DFT results

r2SCAN meta-GGA run on TaTi₂Se₆, P(Se) center (next to 3 Ti) in a sheet, P doping level: 16.7% finished: lattice constant a = 3.534 Å, lattice constant b = 18.50 Å, height between the outermost atoms = 3.122 Å, mean distance from the doped site to its 3 nearest neighbours = 2.401 Å, change in area per atom = 0.036 %
WC run on Sc3InN4 [R-3m], (11-20) surface, 8.0 Å film (remark: doubtful: it includes the strain energy of another functional's geometry) finished: surface energy = 2.68 J/m²